First-principles data

We ran hybrid DFT (HSE06) on a (100)-oriented surface of CuAg4 (Cmcm) (7.9 Å film) (remark: doubtful) and found that its DOS within ~0.2 eV of E_F is 0.207 states/eV per atom. We ran DFT-PBEsol on a (010)-oriented surface of Au5PdCa6 (Cmmm) (15.1 Å film) and found that its calculated band gap is 0.00 eV. When a (110)-oriented surface of Ni2Ti2GeSi (Pmc2_1) (9.7 Å film) is calculated with r2SCAN+rVV10, the γ_surf is 3.01 J m-2. We ran DFT-PBEsol on an As-for-Si substitution (4-fold site) in ZnCu4La2Si3 (C222) (1 in 9) and found that its energy of substitution is -0.29 eV. When the (110) surface of Nb3W4Mo (P4mm) (11.2 Å film) is calculated with r2SCAN+D3(BJ)-ATM+SOC, the electron work function is 4.64 eV. When neutral Ru on the Ti site (site 3 of 3) in Ru2Ti5C3 (R-3m) (40-atom cell, from the pure elements) is calculated with SOGGA (remark: doubtful: it includes the strain energy of another functional's geometry), the energy of formation is 1.47 eV. When VFe4Pt5 (P4/mmm) is calculated with HISS, the DOS within ~0.2 eV of E_F is 0.344 states/eV per atom, the spin polarization around the Fermi energy is -15.90 % and the largest local magnetic moment (spin contribution) is 3.489 Bohr magnetons. We ran hybrid DFT (HSE06) on a S-for-C substitution (site 3 of 3) in Nb5TaC6 (P-3m1) (1 in 24) and found that its DOS within ~0.4 eV of E_F is 0.255 states/eV per atom. We ran hybrid DFT (HSE06) on a (010)-oriented surface of Pd3MgP (P2_1/m) (5.9 Å film) and found that its calculated band gap is 0.00 eV. We ran hybrid DFT (HSE06) on a Hg-for-In substitution in tetragonal InAgS2 (1 in 10) and found that its calculated largest energy gap near the Fermi level is 1.372 eV and its calculated energy gap between occupied and unoccupied states is 0.000 eV. Measurements on undoped InAgS2 (tetragonal chalcopyrite, I-42d) find a band gap of 1.87 eV. We ran r2SCAN+rVV10 on a (11-20)-oriented surface of AlCuSe2 (R3m) (5.9 Å film) and found that its calculated direct gap E_g,dir is 0.246 eV. In experiments on bulk AlCuSe2 (chalcopyrite, I-42d), the band gap is 2.67 eV. When NbTa6 (R-3) is calculated with DFT (r2SCAN), the length of lattice vector a is 12.36 Å, the length of lattice vector c is 2.864 Å, the D_calc is 15.48 g/cm³, the ⟨d_NN⟩ is 2.849 Å and the shortest nearest-neighbor distance is 2.848 Å.